First-principles data

According to DFT (PBE), the (11-20) surface plane of rhombohedral ordered AlP0.2As0.8 in R3m (6.0 Å thin film) has an ionization energy of 5.4 eV.
According to DFT-LDA, As-site Sn (Sn_As) (4-fold site) in tetragonal CuYAs2 in P4/nmm (substitution level 1/16) has a density of states within about 0.4 eV of the Fermi level of 0.305 states/eV per atom.
According to DFT (PBEsol), the (100) surface plane of ferroelectric NaNO2 (8.9 Å thin film) has an electron affinity of 3.2 eV.
According to r2SCAN meta-GGA, a neutral Ge-on-C antisite in Si4Ge3C in P-43m (32-atom cell, from the pure elements) has a formation energy of -1.6 eV.
At the HSE06@PBE level, the (100) surface plane of tetragonal GeO2 (11.0 Å thin film) shows an ionization energy of 9.8 eV.
According to DFT (PBEsol), orthorhombic AlSc3Ga4P8 in Fmm2 has a volume of 22 Å³/atom.
At the PBE+D3(BJ) level, a nanosheet of 2H-TaS2 (3-layer slab) shows a cleavage energy of 0.6 J/m2.
According to DFT-LDA, the (100) surface of epsilon-Ag3Sn in Pmmn (4.8 Å film) has a surface energy of 0.9 J/m2.
At the DFT-LDA level, a sheet of monoclinic InSe in C2/m (4 layers) shows a mean electron effective mass of 0.29 m_e.
According to WC, the (100) surface plane of theta-Al2O3 (11.5 Å thin film) has an ionization energy of 7.1 eV.
At the r2SCAN meta-GGA level, a nanosheet of trigonal VSe2 in P-3m1 (2-layer slab) (remark: not the ground state) shows a net magnetic moment of 0.3 μB/atom.
According to revPBE, orthorhombic Fe2SrO3 in Cmmm has a density of states within about 0.2 eV of the Fermi level of 0.740 states/eV per atom, a spin polarisation near the Fermi level of -54.84 % and a largest spin moment on one atom of 2.869 μB.